DFT results

β-silicon nitride, interstitial N (Nᵢ), charge -2, spin 1/2, about C1 symmetry, nucleus: N with 3 Si at 1.76 to 1.83 Å, part of the defect and with the most spin by r2SCAN on HSE06 geometries (remark: this charge is never the stable one) => quadrupolar coupling constant CQ for nitrogen-14 2.87 MHz, atomic spin population (Voronoi partitioning) 0.512 electrons